Calculated properties

According to PBE+D3, Zn2CdMgO4 (space group Amm2) has an atomic volume of 13.8 Å^3/atom.
At the GGA-PBE level, a (11-20) slab of AlGaNAs (space group R3m) (5.4 Å thick film) shows an average nearest-neighbor distance ⟨dNN⟩ of 2.020 angstrom, a geometric slab thickness excluding atomic radii of 4.581 angstrom and a closest atom–atom distance of 1.816 angstrom.
According to DFT-LDA, cadmium incorporated on the silver sublattice (site 2 of 2) in Cu3Ag3N2 (space group P-4m2) (1 in every 12 substituted) (remark: doubtful) has a M_tot per cell of 0.000 μB and a maximum local spin moment of 0.000 μB.
At the DFT-LDA level, a sheet of MoSTe (space group R3m) (1 layer) (remark: doubtful) shows a CBM depth below vacuum of 4.95 eV.